formula, symmetry, system, functional, remark, result
monoclinic ZrO2, -, ruthenium at an interstitial site (Ru_i), r2SCAN, this charge state isn't settled, Ru–O nearest-neighbour bond length for charge +5 1.90 Å
ferroelectric LiTaO3, R3c, interstitial Ru, r2SCAN, -, Ru–O nearest-neighbour bond length for charge 0 2.06 Å
bromellite (BeO), -, ruthenium atom occupying a beryllium lattice site (RuBe), HSE06, -, Ru–O nearest-neighbour bond length for charge 0 2.00 Å; off-centre displacement of the Ru atom at charge 0 0.28 Å; Ru–O nearest-neighbour bond length for charge -1 2.06 Å; off-centre displacement of the Ru atom at charge -1 0.04 Å; Ru–O nearest-neighbour bond length for charge -2 1.98 Å; off-centre displacement of the Ru atom at charge -2 0.37 Å
tetragonal HfO2, -, ruthenium atom occupying a hafnium lattice site (RuHf), DD-RSH-CAM, this charge state isn't settled, Ru–O nearest-neighbour bond length for charge +1 1.90 Å; off-centre displacement of the Ru atom at charge +1 0.45 Å; Ru–O nearest-neighbour bond length for charge 0 1.91 Å; off-centre displacement of the Ru atom at charge 0 0.35 Å; Ru–O nearest-neighbour bond length for charge -1 2.03 Å; off-centre displacement of the Ru atom at charge -1 0.32 Å
Pb2ZrTiO6, R3m, ruthenium atom occupying a titanium lattice site (RuTi), r2SCAN, -, Ru–O nearest-neighbour bond length for charge +1 1.93 Å; off-centre displacement of the Ru atom at charge +1 0.09 Å; Ru–O nearest-neighbour bond length for charge 0 1.96 Å; off-centre displacement of the Ru atom at charge 0 0.10 Å; Ru–O nearest-neighbour bond length for charge -1 2.03 Å; off-centre displacement of the Ru atom at charge -1 0.10 Å
B-Ta2O5, C2/c, Ru on Ta's site, DD-RSH-CAM, -, Ru–O nearest-neighbour bond length for charge -1 1.80 Å; off-centre displacement of the Ru atom at charge -1 0.13 Å; Ru–O nearest-neighbour bond length for charge -2 1.95 Å; off-centre displacement of the Ru atom at charge -2 0.19 Å; Ru–O nearest-neighbour bond length for charge -3 1.98 Å; off-centre displacement of the Ru atom at charge -3 0.25 Å
YAG (Y3Al5O12), -, ruthenium atom occupying an yttrium lattice site (RuY), HSE06, -, Ru–O nearest-neighbour bond length for charge +2 1.94 Å; off-centre displacement of the Ru atom at charge +2 0.43 Å; Ru–O nearest-neighbour bond length for charge +1 2.00 Å; off-centre displacement of the Ru atom at charge +1 0.49 Å; Ru–O nearest-neighbour bond length for charge 0 2.05 Å; off-centre displacement of the Ru atom at charge 0 0.48 Å
rutile SnO2, -, ruthenium atom occupying a tin lattice site (RuSn), DD-RSH-CAM, -, Ru–O nearest-neighbour bond length for charge +2 1.88 Å; off-centre displacement of the Ru atom at charge +2 0.13 Å; Ru–O nearest-neighbour bond length for charge +1 1.94 Å; off-centre displacement of the Ru atom at charge +1 0.00 Å; Ru–O nearest-neighbour bond length for charge 0 1.99 Å; off-centre displacement of the Ru atom at charge 0 0.00 Å
rutile TiO2, P42/mnm, Ru on Ti's site, HSE06, -, Ru–O nearest-neighbour bond length for charge +1 1.92 Å; off-centre displacement of the Ru atom at charge +1 0.00 Å; Ru–O nearest-neighbour bond length for charge 0 1.94 Å; off-centre displacement of the Ru atom at charge 0 0.00 Å; Ru–O nearest-neighbour bond length for charge -1 2.00 Å; off-centre displacement of the Ru atom at charge -1 0.00 Å
tetragonal perovskite BaTiO3, -, ruthenium atom occupying a barium lattice site (RuBa), DD-RSH-CAM, the perfect host is probably unstable at 0 K, Ru–O nearest-neighbour bond length for charge +6 1.57 Å; off-centre displacement of the Ru atom at charge +6 1.10 Å; Ru–O nearest-neighbour bond length for charge +5 1.58 Å; off-centre displacement of the Ru atom at charge +5 1.08 Å; Ru–O nearest-neighbour bond length for charge +2 1.90 Å; off-centre displacement of the Ru atom at charge +2 1.24 Å
α-TeO2, P41212, Ru on Te's site, HSE06, this charge state isn't settled, Ru–O nearest-neighbour bond length for charge +4 1.66 Å; off-centre displacement of the Ru atom at charge +4 0.12 Å; Ru–O nearest-neighbour bond length for charge +3 1.69 Å; off-centre displacement of the Ru atom at charge +3 0.37 Å; Ru–O nearest-neighbour bond length for charge +1 1.75 Å; off-centre displacement of the Ru atom at charge +1 0.27 Å
bixbyite In2O3, -, "ruthenium atom occupying an indium lattice site (RuIn), on the 8a site with 6 O neighbours at a mean 2.18 Å", DD-RSH-CAM, -, Ru–O nearest-neighbour bond length for charge +3 1.95 Å; off-centre displacement of the Ru atom at charge +3 0.01 Å; Ru–O nearest-neighbour bond length for charge +2 1.96 Å; off-centre displacement of the Ru atom at charge +2 0.00 Å; Ru–O nearest-neighbour bond length for charge +1 2.02 Å; off-centre displacement of the Ru atom at charge +1 0.00 Å